{"formula": "V4Pd", "sg": "I4/mmm", "xc": "DFT-PBEsol", "density of states within about 0.2 eV of the Fermi level [states/eV per atom]": 1.230, "shear modulus (Hill average) [GPa]": 22.67, "Young's modulus (Hill average) [GPa]": 65.59, "elastic constant C11 [GPa]": 263.6, "elastic constant C12 [GPa]": 185.9, "elastic constant C13 [GPa]": 168.2}
{"formula": "K2Li2SnTe4", "sg": "Fmm2, #42", "case": "biaxially strained by +2.4% in the (001) plane", "xc": "DFT-HSE06", "computed smallest direct gap [eV]": 2.044}
{"formula": "Zr3InB", "sg": "Pm-3m", "xc": "DFT (LDA)", "remark": "without LO-TO splitting", "highest zone-center phonon [cm-1]": 623}
{"formula": "Na2InSbBr6", "sg": "R3, #146", "xc": "DFT-PBEsol", "formation energy [eV/atom]": -1.11}